Simulation summary

amorphous In-Ga oxide (In:Ga = 2:1), In atom (bonded to 5 O; to 6 O without the defect; 3.95 Å from the defect) at an O vacancy holding one H (charge +1; as H on metal; the missing O was bonded to 4 In; nearest metals In at 2.2 Å, In at 2.2 Å, In at 2.5 Å, In at 2.6 Å and Ga at 3.6 Å) by LAK on r²SCAN geometries (remark: such values missed their lab check, which had only other elements; a learned potential made the glass) => C_Q (e²qQ/h) of ¹¹⁵In -170 MHz
a-InZnO (In:Zn = 5:1), In atom (bonded to 5 O; 3.19 Å from the defect) (the lower in coupling of 2 such) at interstitial H (charge +1; as a hydroxyl; nearest metals In at 2.5 Å, In at 2.6 Å, In at 2.7 Å, In at 2.8 Å and In at 3.2 Å) by LAK on r²SCAN geometries (remark: such values missed their lab check, which had only other elements; a learned potential made the glass) => C_Q (e²qQ/h) of ¹¹⁵In 186 MHz
amorphous In-Zn oxide (In:Zn = 2:1), In atom (bonded to 6 O; 3.05 Å from the defect) at an O vacancy holding two H (charge +2; as one H on metal and a hydroxyl; the missing O was bonded to 4 In; nearest metals In at 1.9 Å, In at 2.0 Å, In at 2.4 Å, In at 2.6 Å and In at 3.3 Å) by LAK on r²SCAN geometries (remark: such values missed their lab check, which had only other elements; a learned potential made the glass; includes a lasting rearrangement of the glass) => C_Q (e²qQ/h) of ¹¹⁵In -99 MHz
a-In–Ga–Zn–O with cation ratio In:Ga:Zn = 10:1:1, In atom (bonded to 5 O; 3.89 Å from the defect) at an O vacancy (charge +2; the missing O was bonded to 2 In and 1 Zn; nearest metals Zn at 1.7 Å, In at 2.5 Å, In at 2.6 Å, In at 3.4 Å and In at 3.5 Å) by r2SCAN meta-GGA (remark: such values missed their lab check, which had only other elements; a learned potential made the glass) => C_Q (e²qQ/h) of ¹¹⁵In 260 MHz, electric field gradient asymmetry parameter 0.70